Simulation summary

Calculations on an In atom (neighbours O at 2.08, 2.12, 2.15 and 2.16 Å; nearest metal Zn at 3.12 Å; 2.91 Å from the defect) with the most spin in its sphere at an O vacancy holding one H (charge 0; as H on metal; the missing O was bonded to 3 In; nearest metals In at 2.0 Å, In at 2.2 Å, In at 2.3 Å, Zn at 3.1 Å and In at 3.1 Å) in amorphous InGaZnO4 with LAK on r2SCAN geometries (remark: a learned potential made the glass; the structure isn't a minimum in HSE06; it may ionize in a larger cell; this form is never the stable one in HSE06) yield a spin-up minus spin-down s-electron count in the atomic PAW sphere of 0.084 electrons, a spin-up minus spin-down p occupancy of the atom's PAW sphere of 0.071 electrons and a d contribution to the atomic spin moment inside the PAW sphere of 0.006 electrons.